Compound	Space group	System	Method	Remark	Relaxation volume ΔV_rel [Å^3]
trimolybdenum silicide	Pm-3n	N bound to the Si vacancy, N-Mo coordination number 4, one Mo leaves its site to form the antisite Mo_Si	DFT (r2SCAN)	rough, from a coarse k-mesh	3.3